Computed values

With DFT-PBE, we obtain for the (100) surface of PdNiGeSi (space group Pmn21) (5.1 Å film) a ⟨d$_{NN}$⟩ of 2.334 Å, a film thickness t from the outermost nuclear positions of 3.494 Å and a shortest nearest-neighbor distance of 2.263 Å.

Calculations on a (11-20) slab of CsKBr$_{2}$ (cesium potassium bromide) (space group R-3m) (9.9 Å film) with DFT-PBE yield a ⟨d$_{NN}$⟩ of 3.330 Å, a film thickness t from the outermost nuclear positions of 7.609 Å and a shortest nearest-neighbor distance of 3.209 Å.

With DFT-PBE, we obtain for an intermetallic AuGa(010) slab (space group Pnma) (5.6 Å film) a ⟨d$_{NN}$⟩ of 2.604 Å, a film thickness t from the outermost nuclear positions of 3.632 Å and a shortest nearest-neighbor distance of 2.602 Å.

Calculations on a (010) slab of Al$_{5}$GaSb$_{6}$ (aluminum gallium antimonide) (space group Cm) (19.8 Å film) with DFT-PBE yield a ⟨d$_{NN}$⟩ of 2.688 Å, a film thickness t from the outermost nuclear positions of 18.18 Å and a shortest nearest-neighbor distance of 2.665 Å.

With DFT-PBEsol, we obtain for a niobium carbide(11-20) slab (space group P6$_{3}$/mmc) (4.7 Å film) a ⟨d$_{NN}$⟩ of 2.126 Å, a film thickness t from the outermost nuclear positions of 3.112 Å and a shortest nearest-neighbor distance of 2.095 Å.

Calculations on the (001) surface of CoWP (space group Pnma) (10.1 Å film) with DFT-PBE yield a ⟨d$_{NN}$⟩ of 2.264 Å, a film thickness t from the outermost nuclear positions of 8.876 Å and a shortest nearest-neighbor distance of 2.172 Å.

Calculations on an intermetallic Li$_{3}$Au(110) slab (space group Fm-3m) (8.8 Å film) with DFT-PBEsol yield a ⟨d$_{NN}$⟩ of 2.678 Å, a film thickness t from the outermost nuclear positions of 7.262 Å and a shortest nearest-neighbor distance of 2.636 Å.

Calculations on an O3-sodium cobalt oxide(11-20) slab (5.8 Å film) with DFT-PBEsol yield a ⟨d$_{NN}$⟩ of 1.965 Å, a film thickness t from the outermost nuclear positions of 4.983 Å and a shortest nearest-neighbor distance of 1.823 Å.

With DFT-PBEsol, we obtain for a δ′-dititanium nitride(001) slab (space group I4$_{1}$/amd) (8.8 Å film) a ⟨d$_{NN}$⟩ of 2.045 Å, a film thickness t from the outermost nuclear positions of 6.835 Å and a shortest nearest-neighbor distance of 2.018 Å.

Calculations on a film, in (11-20) orientation, of sodium bismuth sulfide (about 8 Å thick ({110} on the underlying cubic axes), with Sb for the outermost Bi) with DFT-PBEsol yield a ⟨d$_{NN}$⟩ of 2.585 Å, a z$_{max}$ − z$_{min}$ of the atomic positions of 6.091 Å and a distance from a substituted site to the nearest host atom in the film of 2.475 Å.

With DFT-r2SCAN, we obtain for a RuPtGeSi(001) slab (space group P2$_{1}$) (9.9 Å film) a ⟨d$_{NN}$⟩ of 2.372 Å, a film thickness t from the outermost nuclear positions of 9.389 Å and a shortest nearest-neighbor distance of 2.292 Å.

Calculations on a ditantalum silicide(101) slab (space group I4/mcm) (5.8 Å film) with DFT-PBEsol yield a ⟨d$_{NN}$⟩ of 2.558 Å, a film thickness t from the outermost nuclear positions of 4.195 Å and a shortest nearest-neighbor distance of 2.499 Å.

With DFT-PBEsol, we obtain for a film, in (111) orientation, of palladium (about 11 Å thick, with Au for the outermost Pd) a ⟨d$_{NN}$⟩ of 2.745 Å, a z$_{max}$ − z$_{min}$ of the atomic positions of 9.221 Å and a distance from a substituted site to the nearest host atom in the film of 2.849 Å.

Calculations on the (0001) surface of TiW2 (space group P-3m1) (8.2 Å film) with DFT-PBEsol yield a ⟨d$_{NN}$⟩ of 2.571 Å, a film thickness t from the outermost nuclear positions of 6.622 Å and a shortest nearest-neighbor distance of 2.452 Å.

Calculations on the (110) surface of TiTaRu2 (space group P4/mmm) (6.5 Å film) with DFT-PBEsol yield a ⟨d$_{NN}$⟩ of 2.628 Å, a film thickness t from the outermost nuclear positions of 4.462 Å and a shortest nearest-neighbor distance of 2.575 Å.

With DFT-PBEsol, we obtain for the (0001) surface of hcp Ru (space group P63/mmc) (4.2 Å film) a ⟨d$_{NN}$⟩ of 2.508 Å, a film thickness t from the outermost nuclear positions of 1.970 Å and a shortest nearest-neighbor distance of 2.508 Å.

With DFT-PBEsol, we obtain for a Zr$_{4}$CAs$_{4}$(100) slab (space group I4/mmm) (9.3 Å film) a ⟨d$_{NN}$⟩ of 2.448 Å, a film thickness t from the outermost nuclear positions of 7.896 Å and a shortest nearest-neighbor distance of 2.035 Å.

With DFT-PBEsol, we obtain for the (11-20) surface of CoAg (space group P-6m2) (5.3 Å film) a ⟨d$_{NN}$⟩ of 2.405 Å, a film thickness t from the outermost nuclear positions of 4.282 Å and a shortest nearest-neighbor distance of 2.194 Å.

Calculations on a sheet of ScNbSe2Te2 (space group Pmn21) (2 layers) with PBE+D3(BJ) yield a ⟨d$_{NN}$⟩ of 2.682 Å, a z$_{max}$ − z$_{min}$ of the atomic positions of 10.41 Å and a mean interlayer spacing ⟨d⟩ of 6.593 Å.

With DFT-PBEsol, we obtain for a 3R-copper indium oxide(10-10) slab (5.7 Å film) a ⟨d$_{NN}$⟩ of 1.870 Å, a film thickness t from the outermost nuclear positions of 5.187 Å and a shortest nearest-neighbor distance of 1.736 Å.

Calculations on a Heusler LiPd$_{2}$Ga(110) slab (8.4 Å film) with DFT-PBEsol yield a ⟨d$_{NN}$⟩ of 2.533 Å, a film thickness t from the outermost nuclear positions of 7.249 Å and a shortest nearest-neighbor distance of 2.469 Å.

With DFT-PBE, we obtain for a (10-10) slab of Hf$_{2}$NbN$_{3}$ (hafnium niobium nitride) (space group P-3m1) (11.0 Å film) a ⟨d$_{NN}$⟩ of 2.140 Å, a film thickness t from the outermost nuclear positions of 9.844 Å and a shortest nearest-neighbor distance of 1.981 Å.

Calculations on a Pb$_{2}$MgSeTe$_{2}$(110) slab (space group I4mm) (9.4 Å film) with DFT-r2SCAN yield a ⟨d$_{NN}$⟩ of 2.898 Å, a film thickness t from the outermost nuclear positions of 6.521 Å and a shortest nearest-neighbor distance of 2.676 Å.

With DFT-PBE, we obtain for a Pb$_{2}$SeS(110) slab (space group P4/mmm) (6.1 Å film) a ⟨d$_{NN}$⟩ of 2.741 Å, a film thickness t from the outermost nuclear positions of 2.875 Å and a shortest nearest-neighbor distance of 2.675 Å.

With DFT-PBEsol, we obtain for a tungsten dinitride(11-20) slab (space group P6$_{3}$/mmc) (8.7 Å film) a ⟨d$_{NN}$⟩ of 1.586 Å, a film thickness t from the outermost nuclear positions of 7.229 Å and a shortest nearest-neighbor distance of 1.320 Å.

Calculations on an intermetallic WAl$_{12}$(001) slab (space group Im-3) (3.8 Å film) with DFT-PBEsol yield a ⟨d$_{NN}$⟩ of 2.681 Å, a film thickness t from the outermost nuclear positions of 2.727 Å and a shortest nearest-neighbor distance of 2.663 Å.

With DFT-PBEsol, we obtain for the (001) surface of CrB (space group Cmcm) (15.9 Å film) a ⟨d$_{NN}$⟩ of 1.942 Å, a film thickness t from the outermost nuclear positions of 14.47 Å and a shortest nearest-neighbor distance of 1.740 Å.

With DFT-PBEsol, we obtain for the (001) surface of rock-salt TiN (space group Fm-3m) (4.2 Å film) a ⟨d$_{NN}$⟩ of 2.050 Å, a film thickness t from the outermost nuclear positions of 2.187 Å and a shortest nearest-neighbor distance of 2.050 Å.

With DFT-PBEsol, we obtain for a (100) slab of cassiterite (tin dioxide) (4.8 Å film) a ⟨d$_{NN}$⟩ of 2.010 Å, a film thickness t from the outermost nuclear positions of 4.445 Å and a shortest nearest-neighbor distance of 2.004 Å.

Calculations on a wurtzite indium antimonide(11-20) slab (11.7 Å film) with DFT-PBE yield a ⟨d$_{NN}$⟩ of 2.852 Å, a film thickness t from the outermost nuclear positions of 9.850 Å and a shortest nearest-neighbor distance of 2.826 Å.

Calculations on the (100) surface of Al3As2Sb (space group Imm2) (4.1 Å film) with DFT-PBEsol yield a ⟨d$_{NN}$⟩ of 2.444 Å, a film thickness t from the outermost nuclear positions of 2.980 Å and a shortest nearest-neighbor distance of 2.402 Å.

Calculations on the (001) surface of B20 MnSi (space group P213) (4.5 Å film) with DFT-PBE yield a ⟨d$_{NN}$⟩ of 2.358 Å, a film thickness t from the outermost nuclear positions of 3.054 Å and a shortest nearest-neighbor distance of 2.330 Å.